1. La₂OS₂ (Ibam, orthorhombic): DFT (PBEsol) ΔHf -2.71 eV/atom
2. AgIn₃As₂Se₂ (P4̄m2, tetragonal): hybrid DFT (HSE06) calculated smallest direct gap 0.491 eV
3. Ca3PtO4 (I4/mmm): hybrid DFT (HSE06) (remark: doubtful: two programs disagree under PBEsol) ΔHf -2.29 eV/atom
4. CuScAl4O8 (R3m): DFT (r2SCAN) (remark: without LO-TO splitting) highest phonon wavenumber at q = 0 (without LO–TO splitting) 763 cm^-1